DFT results

| Compound | Space group | System | Theory | Remark | Energy of CH4's fragments side by side in r2SCAN [eV] |
|---|---|---|---|---|---|
| Y₂Rh₂Si | No. 15 | (11-1) face | DFT-r2SCAN | on (11−1), next to Rh and Y | -0.36 |